Calculated properties

r2SCAN+rVV10 predicts that the ligand transfer F* + TiCl4 → Cl* + TiFCl3, which hands Cl to a top In atom (originally bonded to 6 F; already with 2 Cl in place of as many F) on (01-12) InF3 surface (simulation cell with a 1.17 nm² cross-section parallel to the surface) (remark: this method missed its lab check on barriers; a lower path may exist; no saddle was found; the ligand ends on another atom) has an activation barrier (from the adsorbed state) of 1.74 eV.
r2SCAN+rVV10//rev-vdW-DF2 gives the reaction Hf(NH2)Cp2Cl2* → Hf(NH2)Cp2Cl* + Cl* on Hf/N-terminated HfN(100) (remark: this method puts whole depositions too far uphill; an adsorbate's ring lies on the surface, and has nearly left its metal) a reaction energy (each species adsorbed separately) of -0.72 eV.
r2SCAN meta-GGA predicts that Li on Nb's site in Nb4N3 (I4/mmm) (the lowest of the inequivalent sites) (remark: not checked against measurements) has a solution energy (against bulk Li and bulk Nb) of 0.07 eV.
transition-state theory with Eckart tunneling on r2SCAN-D4//ωB97X-D3(BJ) gives the gas-phase reaction HfCp2Cl2 + Si(NH2)4 → Hf(NH2)Cp2Cl + SiCl(NH2)3 (second reactant: a molecular model of an amino group; surface modeled: silicon nitride) (remark: not checked against measurements; part of the path wasn't followed, so the barrier may be higher) a log10 of the rate constant in cm³ molecule⁻¹ s⁻¹ (100 °C, high-pressure limit) of -28.2, a log10 of the rate constant in cm³ molecule⁻¹ s⁻¹ (200 °C, high-pressure limit) of -25.5, a log10 of the rate constant in cm³ molecule⁻¹ s⁻¹ (300 °C, high-pressure limit) of -23.7 and a log10 of the rate constant in cm³ molecule⁻¹ s⁻¹ (400 °C, high-pressure limit) of -22.5.
DD-PBE0 on HSE06 geometries predicts that a nearest-neighbor Ba_Hf–Ti_Hf pair in monoclinic hafnium dioxide (charge -1, spin 1/2, about C1 symmetry, nucleus: Ti with 6 O at 1.85 to 2.18 Å, part of the defect, 2.97 Å from the atom with the most spin) (remark: this charge is never the stable one) has a net spin on the atom (in its Voronoi cell) of -0.005 electrons.
r2SCAN+rVV10 gives a gain peak (mostly the antisymmetric deformation of CH3 bonded to Si) in the infrared difference spectrum (after less before, reacting groups only, field normal to the surface, 20 cm-1 line width) of the step SiMe3(NMe2) → SiMe3* + NMe2* on (2×1)-O on W(110), 0.5 ML, threefold hollow adsorption (cell covering 1.1 square nanometres) (remark: not checked against measurements; the product may have lower forms) an infrared intensity gained (per cell, as that of one line of the same height) of 6.5 km/mol.
r2SCAN+rVV10 gives polar orthorhombic (Pca21) ZrO2 with N on 1.56% of the anion sites and Cl on 1.56% of the anion sites (stress-free, Zr32O62NCl cell, uniform polarization reversal with oxygen crossing the cation planes, through Pbcm) a volume per cation site (at the transition state) of 33.51 Å³ and a calculated band gap (at the transition state) of 4.08 eV.
r2SCAN on HSE06 geometries predicts that a nearest-neighbor Ca_Al–Ca_Al pair in w-aluminium nitride (charge 0, spin 1, about C1 symmetry, nucleus: Al with 4 N at 1.84 to 1.89 Å, 1.84 Å from the atom with the most spin, mean of 2 alike) has a quadrupole coupling eQVzz/h of ²⁷Al of 3.99 MHz and a net spin on the atom (in its Voronoi cell) of -0.004 electrons.
RPBE//rev-vdW-DF2 predicts that Al(N(CH3)2)2Cp adsorbed on Al-terminated D023-ZrAl3(110) (remark: the same calculation in rev-vdW-DF2 missed its lab check) has a formation energy (against Al(N(CH3)2)2Cp(g)) of -1.10 eV and a formation energy (against Al(s), CH4(g), NH3(g) and H2(g)) of 9.86 eV.
transition-state theory with Eckart tunneling on r2SCAN-D4//ωB97X-D3(BJ) (ωB97X-V for some structures) gives the silyl-transfer reaction ReCl5 + Si2H6 → Re(SiH3)Cl4 + SiH3Cl in the gas phase (remark: not checked against measurements; a lower saddle may exist; part of the path wasn't followed, so the barrier may be higher; strong spin-orbit coupling is left out) a log10 of the rate constant in cm³ molecule⁻¹ s⁻¹ (100 °C, high-pressure limit) of -25.1, a log10 of the rate constant in cm³ molecule⁻¹ s⁻¹ (200 °C, high-pressure limit) of -23.0, a log10 of the rate constant in cm³ molecule⁻¹ s⁻¹ (300 °C, high-pressure limit) of -21.5 and a log10 of the rate constant in cm³ molecule⁻¹ s⁻¹ (400 °C, high-pressure limit) of -20.5.
PBEsol ΔSCF on r2SCAN+rVV10 geometries gives an N atom (bonded to 2 C and Si, and to Pt of the surface; one of 2 alike) of intact adsorbed SiMe2(NMe2)2 on clean Pt(111) (areal coverage of 0.94 per square nanometer) (remark: its lab check passed, but had no case like this) a core-level N 1s binding energy (from the Fermi level, calibrated to one measured line) of 399.46 eV.
r2SCAN meta-GGA gives ZrO2 (P21/c) (baddeleyite structure, axes a < b < c, β = 99°, in shear on (110) along [001], other stresses relaxed) a shear modulus (at small strain) of 80 GPa.